Calculated properties

Task: estimate the r2SCAN molecular dynamics result for the recoil ejection of HfF from the surface of initially bare amorphous HfO2, then modified (O replaced by 2 F: 0.8 per nm²) (kick along the outward normal to the group HfF as a whole with ligands that it shared with its neighbours, which has 5 Hf-O and 1 F-Hf bonds to the surface and whose Hf lies 1.08 Å below the highest atom, 1.19 nm² cell at 0 K, one trajectory after a recoil of 20.49 eV) (remark: a learned potential made the glass).
Answer: angle of its flight from the normal (as the HfFO2 comes clear) 36 degrees, kinetic energy of its lateral motion (as the HfFO2 comes clear) 0.87 eV, kinetic energy of its rotation and vibration (as the HfFO2 comes clear) 0.71 eV, kinetic energy of the slab (as the HfFO2 comes clear) 2.06 eV and largest displacement in the slab (as the HfFO2 comes clear) 0.76 Å

Q: What does r2SCAN with HSE06 band edges give for a Na atom occupying a Sn lattice site in O$_4$SnZn$_2$ (space group P4$_1$22, No. 91) (using elemental reference phases for the atomic chemical potentials) (remark: not checked against measurements)?
A: The formation energy with Fermi level in mid gap is 5.89 eV and the most stable charge with Fermi level in mid gap is -1 e.

Q: What does r2SCAN+rVV10 give for the band of the rock of CH3 bonded to N (mixed with the antisymmetric deformation of CH3 bonded to N; the highest in wavenumber of 3 such; 3 modes per cell) at the reacting site after the step Mg-O-H* + Hf(NMe2)4 → Mg-O-Hf(NMe2)3* + HNMe2 (earlier: MgCp2 binds at O-H and loses Cp as CpH, then H2O replaces the grafted group's Cp with OH, releasing CpH) on α-cristobalite SiO2(101) with 4.9 single silanols per nm² (1.6 nm² cell) (remark: such values missed their lab check in r2SCAN+rVV10; the product may have lower forms)?
A: The harmonic wavenumber of the band's lowest mode is 1254 cm-1 and the harmonic wavenumber of the band's highest mode is 1281 cm-1.

Task: estimate the r2SCAN on HSE06 geometries result for the Mn–As complex (Mn$_{\mathrm{Ga}}$–As$_{\mathrm{N}}$) in wurtzite GaN (charge +2, spin 1, about C3v symmetry, nucleus: As with 1 Mn at 2.23 Å and 3 Ga at 2.32 Å, part of the defect, 2.23 Å from the atom with the most spin) (remark: the isotropic part lacks core polarization; in a test radical the isotropic part was over 25% off the all-electron value).
Answer: isotropic ⁷⁵As hyperfine coupling a -17.3 MHz and axial ⁷⁵As hyperfine coupling b (A∥ = a + 2b) -16.9 MHz

Task: estimate the optB88-vdW//rev-vdW-DF2 result for the dissociation of adsorbed CH$_2$NH$_2$ into adsorbed CH$_2$ and NH$_2$ on Ni/Si-terminated NiSi(010) (lattice parameters b < a < c) (remark: not checked against measurements).
Answer: reaction energy (each species adsorbed separately) -0.47 eV

Task: estimate the binary-encounter-Bethe (BEB) theory on Hartree-Fock orbitals with an ωB97M-V threshold result for gaseous Sn(allyl)Me3 (name: (allyl)trimethyltin) (remark: this method missed its lab check).
Answer: peak total electron-impact ionization cross section 20.3 Å²

Q: What does rev-vdW-DF2 give for the reaction Pt(C2H4)F5* → PtF5* + C2H4* on Pt(111) (remark: this method missed its lab check)?
A: The activation barrier from the adsorbed reactant is 1.42 eV.

Task: estimate the rev-vdW-DF2 result for the band of the O-H stretch of weakly hydrogen-bonded OH bonded to two Al (the 2nd highest in wavenumber of 3 such; 2 modes per cell) at the reacting site after the step Ru(dmbd)(CO)3 → Ru(dmbd)(CO)2* + CO (dmbd = 2,3-dimethylbutadiene) on hydroxylated alpha-Al$_2$O$_3$ (0001) carrying 15.3 × 10¹⁴ bridging OH/cm² (1.4 nm² supercell) (remark: the product may have lower forms).
Answer: mean length of the stretching bonds 0.972 Å

Task: estimate the B3LYP-D4/C-PCM result for aqueous Si-O scission with F⁻ as the etching species (Si(OSiH$_3$)F$_2$-OSiH$_3$ cluster for SiO$_2$) (1 extra explicit H2O, etchant concentration 1 mol/L, stepwise via adduct) (remark: this method missed its lab check; with so few waters the barrier may be far off).
Answer: Gibbs energy rise at 25 °C (between the two points that set ωB97M-V's barrier) 92.5 kJ/mol

Task: estimate the DFT-r2SCAN result for a Ga atom (bonded to 5 O; 3.37 Å from the defect) at an O vacancy holding one H (charge +1; as H on metal; the missing O was bonded to 1 In, 2 Ga and 1 Zn; nearest metals Ga at 1.8 Å, In at 2.3 Å, Ga at 2.8 Å, Zn at 2.9 Å and Zn at 3.2 Å) in amorphous In-Ga-Zn-O (In:Ga:Zn = 1:4:1) (remark: such values missed their lab check; a learned potential made the glass).
Answer: quadrupole coupling C_Q of ⁷¹Ga -11.5 MHz and field-gradient asymmetry η 0.54

Task: estimate the HSE06 on r2SCAN geometries result for a Zn atom (bonded to 4 O; 2.86 Å from the defect) at an O vacancy (charge +2; the missing O was bonded to 4 Zn; nearest metals Zn at 1.9 Å, Zn at 2.2 Å, Zn at 2.4 Å, Zn at 2.7 Å and Zn at 2.9 Å) in amorphous In-Ga-Zn oxide (In:Ga:Zn = 1:1:2) (remark: such values missed their lab check; a learned potential made the glass).
Answer: quadrupole coupling C_Q of ⁶⁷Zn 21.3 MHz

Q: What does LAK give for aluminum on hafnium's site in a stack of monoclinic HfO$_2$(010) sandwiched between TiN(001) electrodes with 7.5 more oxygen atoms per nm² (interface #1, 8.5 Å from the electrode's outermost atomic layer, in the monoclinic phase of HfO$_2$, CN = 7 (O), 9.4×10¹³/cm²) (remark: one site in one model)?
A: The charge state at the electrode's Fermi level is -1 e, the number of Bader electrons that the electrode gains from the defect is -0.36 and the Bader charge of the Al atom is 2.60 e.

Task: estimate the RPBE-D3(0) on r2SCAN+rVV10 geometries result for one F atom on free-standing pristine monolayer 1H-WSe2 (remark: barely checked against measurements).
Answer: binding energy (at its deepest site, against the free atom, positive if bound) 1.67 eV and energy relative to ½ F2 (at its deepest site) -0.69 eV

Q: What does r2SCAN+rVV10//rev-vdW-DF2 give for RhCl(CO)$_2$(ads) → RhCl(CO)(ads) + CO(ads) on O-covered Rh(211), initial O coverage 7.5 atoms nm⁻² (1.07 nm² surface supercell) (remark: the same calculation in rev-vdW-DF2 missed its lab check on clean surfaces' barriers; the layer rearranges into a higher form than its reference, and a lower one may exist; the barrier may be too high, as the path starts above the reactants' lowest state; the slab's lower magnetic state isn't used)?
A: The activation barrier from the adsorbed reactant is 0.41 eV.

Q: What does r2SCAN ΔSCF on HSE06 geometries give for an O atom (bonded to 3 Zr at 2.03 to 2.19 Å; 2.3 Å from the defect's centre; 1.5 Å into the amorphous ZrO2 from the interface) at an O vacancy (charge 0; 0.1 Å into the amorphous Al2O3 from the interface) in a stack of non-crystalline ZrO$_2$ layer over a non-crystalline Al$_2$O$_3$ underlayer (remark: atoms' shifts narrowly missed their lab check; one small model of the interface)?
A: The core-level O 1s binding-energy shift (relative to the mean line inside the amorphous ZrO2 without the defect) is -0.40 eV.

Q: What does HSE06 on r2SCAN+rVV10 geometries give for o-ZrO$_2$ (Pca2₁, polar) with 3.12% of O sites vacant and uncompensated (epitaxially matched to polar-phase (111) at -2% in-plane biaxial strain, oriented to minimize its own energy, Zr$_{32}$O$_{62}$ cell) (remark: not checked against measurements)?
A: The computed band gap (counting any defect levels) is 2.3 eV.

Task: estimate the ωB97M-V with measured sublimation enthalpies result for the reaction Ir(C2H4)2(acac)(g) + 43/2 O3(g) → Ir(s) + 7 CO2(g) + 2 CO(g) + 43/2 O2(g) + 15/2 H2O(g) (acac: acetylacetonate) (remark: this method missed its lab check).
Answer: reaction enthalpy at 298 K -86.80 eV

Q: What does transition-state theory on r2SCAN+rVV10 give for a single Mo adatom at an A step (with a square microfacet) of Mg(0001) (remark: this method missed its lab check on barriers; the adatom is metastable, as it's lower once it enters or rearranges the surface; the prefactor is assumed, and may be tenfold off; only a scale, as the barrier is under 3 kT)?
A: The rate per path of descending the step by exchange (25 °C) is 5.1e+11 s⁻¹, the rate per path of descending the step by exchange (100 °C) is 7e+11 s⁻¹, the rate per path of descending the step by exchange (250 °C) is 1e+12 s⁻¹ and the rate per path of descending the step by exchange (400 °C) is 1.2e+12 s⁻¹.

Task: estimate the rev-vdW-DF2 result for the reaction (CH3)2NNH2* → N(CH3)2* + NH2* on Ru(0001) precovered with 1.3 cod per nm² (1.59 nm² cell, cod: 1,5-cyclooctadiene) (remark: this method missed its lab check on clean surfaces' barriers; any barrier to entering the layer is left out).
Answer: energy of the transition state relative to the gas-phase reactant -1.13 eV

Q: What does DFT-HSE06 give for the H–Zn complex (H$_{\mathrm{i}}$–Zn$_{\mathrm{Al}}$) in wurtzite AlN (space group P6$_3$mc, No. 186) (charge +1, spin 1/2, about Cs symmetry, nucleus: N with 3 Al at 1.90 to 1.94 Å and 1 Zn at 2.04 Å, with the most spin)?
A: The isotropic ¹⁴N hyperfine coupling a is 12.9 MHz, the axial ¹⁴N hyperfine coupling b (A∥ = a + 2b) is 23.9 MHz, the quadrupole coupling eQVzz/h of ¹⁴N is 4.77 MHz, the field-gradient asymmetry η is 0.10, the net spin on the atom (in its Voronoi cell) is 0.495 electrons and the net s spin on the atom (in its PAW sphere) is 0.011 electrons.

Q: What does DFT-r2SCAN give for brittle cleavage parallel to the (001) crystallographic plane of O$_2$Ti (space group I4$_1$/amd, No. 141) (anatase-type lattice, both cleavage surfaces ending in O, separated where the atomic layers are 1.58 Å apart) (remark: on a k-mesh that may miss the band edges)?
A: The computed band gap (at a rigid opening of 1.05 Å) is 1.96 eV, the computed band gap (at a rigid opening of 1.4 Å) is 1.92 eV, the computed band gap (at a rigid opening of 1.9 Å) is 1.90 eV, the computed band gap (at a rigid opening of 2.6 Å) is 1.89 eV and the computed band gap (at a rigid opening of 3.6 Å) is 1.88 eV.

Task: estimate the rev-vdW-DF2 result for HCO(ad) on a Mo(321) slab preloaded with 1.8 acac ligands per nm² (1.67 nm² cell, acac: acetylacetonate) (remark: the layer has a lower arrangement that the search missed).
Answer: net Bader charge on the adsorbate -1.21 e, work function change on adsorption 0.03 eV and highest harmonic wavenumber of the adsorbate 2908 cm-1

Q: What does ωB97M-V//ωB97X-D3(BJ) give for gaseous Co(CO)2(thf) (name: dicarbonyl(tetrahydrofuran)cobalt) (remark: not checked against measurements)?
A: The adiabatic ionization energy is 5.45 eV.

Task: estimate the DFT-r2SCAN result for a Ga atom (with a share of the trapped electrons; neighbours O at 1.93, 1.94 and 2.18 Å; nearest metal Ga at 2.45 Å; 2.33 Å from the defect) at an O vacancy (charge 0; the missing O was bonded to 3 Ga; nearest metals Ga at 2.1 Å, Ga at 2.1 Å, Ga at 2.3 Å, Ga at 3.0 Å and Ga at 3.2 Å) in amorphous Ga2O3 (remark: not checked against measurements; a learned potential made the glass; with the core hole its sign may differ).
Answer: initial-state Ga 1s binding-energy shift (relative to its element's mean in the defect-free film) 0.44 eV and initial-state Ga 1s binding-energy shift (relative to the same atom without the defect) 0.01 eV